TASK predicts that InB$_3$O$_6$ (No. 72) has a calculated TASK band gap indirectness (E$_{dir}$ − E$_g$) of 0.39 eV.